amorphous HfO2 surface with an OH density of 6.7 nm⁻², reaction O-H* + butanal → O-(butanal·H)*, A = 1.19 nm² per cell by r²SCAN+rVV10 (remark: includes a surface proton's move; one patch of a glass that a learned potential made; other bonds change too) → length of the new H-O bond in the product 0.99 Å, length of the new C-O bond in the product 1.43 Å
amorphous InGaZnO4 generated with a cooling rate of 3 K/ps, Ga atom (bonded to 4 O; 3.87 Å from the defect) at an O vacancy holding two H (charge +2; as one H on metal and a hydroxyl; the missing O was bonded to 2 In, 1 Ga and 1 Zn; nearest metals Ga at 1.9 Å, Zn at 2.1 Å, In at 2.3 Å, In at 2.5 Å and Zn at 3.3 Å) by HSE06 on r²SCAN geometries (remark: such values missed their lab check; a learned potential made the glass) → quadrupole coupling C_Q of ⁷¹Ga -18.5 MHz
cubic boron monoarsenide (F-43m), Co dopant on a B site by HSE06 (remark: this method missed its lab check on levels) → zero phonon line (electron capture at charge 0) 1.28 eV, relaxation energy (electron capture at charge 0) 0.12 eV, mean phonon energy (electron capture at charge 0) 68 meV, lower bound on the Huang Rhys factor (electron capture at charge 0) 1.7, classical barrier to nonradiative capture (electron capture at charge 0) 2.88 eV, emission peak if radiative (electron capture at charge 0) 1.17 eV
cubic hafnium mononitride (HfN) (Fm-3m), Ag interstitial by optB86b-vdW on r²SCAN geometries (remark: not checked against measurements; it pushes an atom of N off its site) → solution energy (against bulk Ag) 10.76 eV